{"compound": "Si(001) with an overlayer of SiO2 (model 3)", "system": "Si atom (bonded to 3 Si at 2.30 to 2.42 Å; 2.5 Å from the defect's centre; 2.3 Å into the Si from the interface) at a Si vacancy with added 2 H (charge -1; spin moment 1 μB; 3.4 Å into the Si from the interface) in a stack", "method": "HSE06 ΔSCF", "remark": "atoms' shifts narrowly missed their lab check; one small model of the interface; the mean of any spin-split line; the frozen core made Si's shifts 12% too large in test molecules", "core-level Si 2p binding-energy shift (relative to the same atom without the defect) [eV]": -1.04}
{"compound": "nitrided SiO2 film on the polar 4H-SiC surfaces", "system": "Si atom (bonded to 2 N at 1.78 to 1.82 Å and 2 C at 1.92 to 1.95 Å; 2.5 Å from the defect's centre; 1.3 Å into the 4H-SiC from the interface at the C face (000-1) of 4H-SiC) at an O vacancy (charge 0; 0.6 Å into the amorphous SiO2 from the interface at the C face (000-1) of 4H-SiC) in a stack", "method": "r²SCAN ΔSCF on HSE06 geometries", "remark": "atoms' shifts narrowly missed their lab check; one small model of the interface; a lower structure may be missing; the frozen core made Si's shifts 12% too large in test molecules", "core-level Si 2p binding-energy shift (relative to the same atom without the defect) [eV]": 0.33}